Simulation summary

O3-nickel dioxide
functional: r2SCAN+U
theoretical density: 4.89 g/cm^3

HgCd$_3$Zn$_2$Te$_2$Se$_4$ (P$\bar{4}$m2, tetragonal)
functional: r2SCAN+rVV10
theoretical density: 6.06 g/cm^3
energy above the lowest-energy combination of other phases: 35 meV atom⁻¹
cohesive energy: 2.57 eV atom⁻¹

NaBaBP$_2$ (Fmmm, orthorhombic)
functional: r2SCAN
theoretical density: 2.96 g/cm^3
energy above the lowest-energy combination of other phases: 137 meV atom⁻¹
cohesive energy: 3.86 eV atom⁻¹

Mg$_{15}$Te$_4$Se$_{11}$ (P2$_1$, monoclinic)
functional: r2SCAN
theoretical density: 3.43 g/cm^3
energy above the lowest-energy combination of other phases: 9 meV atom⁻¹
cohesive energy: 3.44 eV atom⁻¹

Sr$_{19}$O$_{18}$(O$_2$)$_2$ (P4/mmm, tetragonal)
functional: r2SCAN
theoretical density: 4.87 g/cm^3
energy above the lowest-energy combination of other phases: 53 meV atom⁻¹
cohesive energy: 5.09 eV atom⁻¹
DOS at the Fermi level: 0.12 per eV per atom

Rb$_4$LiSn$_2$VO$_7$ (R3m, rhombohedral)
functional: r2SCAN+rVV10
theoretical density: 3.96 g/cm^3
energy above the lowest-energy combination of other phases: 56 meV atom⁻¹
cohesive energy: 4.47 eV atom⁻¹

orthorhombic beryllium silicon nitride
functional: r2SCAN
theoretical density: 3.24 g/cm^3
energy above the lowest-energy combination of other phases: -143 meV atom⁻¹
cohesive energy: 5.91 eV atom⁻¹
experiment: density = 3.24 g/cm³ (298 K, X-ray)

TiSn$_2$O$_4$ (P4$_2$/mbc, tetragonal)
functional: PBEsol
theoretical density: 5.46 g/cm^3
energy above the lowest-energy combination of other phases: 8 meV atom⁻¹

Ca$_6$Zr$_7$Tc(BO$_3$)$_{14}$ (R$\bar{3}$, rhombohedral)
functional: r2SCAN
theoretical density: 3.82 g/cm^3
energy above the lowest-energy combination of other phases: 70 meV atom⁻¹
cohesive energy: 6.82 eV atom⁻¹

Zr3Be2Si2Sb2 (P-3m1)
functional: r2SCAN
theoretical density: 6.02 g/cm^3
energy above the lowest-energy combination of other phases: 124 meV atom⁻¹
cohesive energy: 4.96 eV atom⁻¹
DOS at the Fermi level: 0.27 per eV per atom

Ca$_4$Re$_{25}$ (I$\bar{4}$3m, cubic)
functional: r2SCAN
theoretical density: 17.32 g/cm^3
energy above the lowest-energy combination of other phases: 142 meV atom⁻¹
cohesive energy: 6.65 eV atom⁻¹
DOS at the Fermi level: 0.65 per eV per atom

Sr$_4$InO$_5$ (I4, tetragonal)
functional: r2SCAN
theoretical density: 5.39 g/cm^3
energy above the lowest-energy combination of other phases: 125 meV atom⁻¹
cohesive energy: 4.96 eV atom⁻¹
DOS at the Fermi level: 0.14 per eV per atom

ammonium squarate (C2/m, monoclinic)
functional: r2SCAN+rVV10
theoretical density: 1.52 g/cm^3
energy above the lowest-energy combination of other phases: 181 meV atom⁻¹
cohesive energy: 4.50 eV atom⁻¹

La$_3$SbP$_2$ (Immm, orthorhombic)
functional: r2SCAN+rVV10
theoretical density: 5.53 g/cm^3
energy above the lowest-energy combination of other phases: 46 meV atom⁻¹
cohesive energy: 5.43 eV atom⁻¹
DOS at the Fermi level: 0.06 per eV per atom

MgTiSnO$_2$(AsO$_4$)$_2$ (P$\bar{1}$, triclinic)
functional: r2SCAN+rVV10
theoretical density: 4.42 g/cm^3
energy above the lowest-energy combination of other phases: 67 meV atom⁻¹
cohesive energy: 5.07 eV atom⁻¹

Na$_2$ZnSiSe$_4$ (P4/nbm, tetragonal)
functional: r2SCAN+rVV10
theoretical density: 4.25 g/cm^3
energy above the lowest-energy combination of other phases: 48 meV atom⁻¹
cohesive energy: 3.36 eV atom⁻¹

LaNd$_3$Ga$_4$O$_{12}$ (Pm, monoclinic)
functional: r2SCAN
theoretical density: 7.44 g/cm^3
energy above the lowest-energy combination of other phases: 2 meV atom⁻¹

Mn2TiO5 (Cmcm)
functional: r2SCAN+U
theoretical density: 4.25 g/cm^3
energy above the lowest-energy combination of other phases: 60 meV atom⁻¹

NaNbO3 (Fd-3m)
functional: r2SCAN
theoretical density: 3.86 g/cm^3
energy above the lowest-energy combination of other phases: 118 meV atom⁻¹
cohesive energy: 5.83 eV atom⁻¹
experiment: NaNbO3 (orthorhombic, Pbcm): density = 4.55 g/cm³

AcSnGe (Cmcm, orthorhombic)
functional: LDA
theoretical density: 8.24 g/cm^3
DOS at the Fermi level: 0.67 per eV per atom

Ba4Te3 (R-3m)
functional: r2SCAN+rVV10
theoretical density: 4.59 g/cm^3
cohesive energy: 4.10 eV atom⁻¹

PtRhTe$_3$ (P6$_3$mc, hexagonal)
functional: r2SCAN+rVV10
theoretical density: 9.90 g/cm^3
energy above the lowest-energy combination of other phases: 81 meV atom⁻¹
cohesive energy: 4.25 eV atom⁻¹
DOS at the Fermi level: 0.42 per eV per atom

Zn$_{30}$OTe$_{23}$S$_6$ (P1, triclinic)
functional: HSEsol
theoretical density: 5.59 g/cm^3

GaOF (Pmmn, orthorhombic)
functional: r2SCAN+rVV10
theoretical density: 5.46 g/cm^3
energy above the lowest-energy combination of other phases: 64 meV atom⁻¹
cohesive energy: 4.69 eV atom⁻¹

KHf$_{10}$O$_2$N$_9$ (P$\bar{3}$m1, trigonal)
functional: r2SCAN
theoretical density: 12.47 g/cm^3
energy above the lowest-energy combination of other phases: 48 meV atom⁻¹
cohesive energy: 7.24 eV atom⁻¹
DOS at the Fermi level: 0.18 per eV per atom

TaNiAs (Pnma, orthorhombic)
functional: r2SCAN
theoretical density: 12.41 g/cm^3
energy above the lowest-energy combination of other phases: 36 meV atom⁻¹
cohesive energy: 5.61 eV atom⁻¹
DOS at the Fermi level: 0.12 per eV per atom

ScSnS2Br (Pnma)
functional: r2SCAN+rVV10
theoretical density: 4.07 g/cm^3
energy above the lowest-energy combination of other phases: 2 meV atom⁻¹
cohesive energy: 4.53 eV atom⁻¹

Ru$_3$BiSb$_5$ (P2$_1$, monoclinic)
functional: r2SCAN+rVV10
theoretical density: 9.54 g/cm^3
energy above the lowest-energy combination of other phases: 14 meV atom⁻¹
cohesive energy: 4.30 eV atom⁻¹

Bi$_{12}$Se$_{19}$ (R$\bar{3}$m, rhombohedral)
functional: r2SCAN+rVV10
theoretical density: 7.46 g/cm^3
energy above the lowest-energy combination of other phases: 39 meV atom⁻¹
cohesive energy: 3.03 eV atom⁻¹
DOS at the Fermi level: 0.13 per eV per atom

NaCa2Mn2V3O12 (I41/acd)
functional: r2SCAN+U
theoretical density: 3.77 g/cm^3
energy above the lowest-energy combination of other phases: -23 meV atom⁻¹
experiment: NaCa2Mn2V3O12 (garnet, Ia-3d): density = 3.736 g/cm³ (X-ray density)

Al$_2$WO$_6$ (Pbcn, orthorhombic)
functional: r2SCAN
theoretical density: 6.49 g/cm^3
energy above the lowest-energy combination of other phases: 22 meV atom⁻¹
cohesive energy: 6.42 eV atom⁻¹

Sc$_{23}$CmTe$_{12}$S$_{24}$ (Pmm2, orthorhombic)
functional: r2SCAN+rVV10
theoretical density: 3.95 g/cm^3
energy above the lowest-energy combination of other phases: 32 meV atom⁻¹
cohesive energy: 5.35 eV atom⁻¹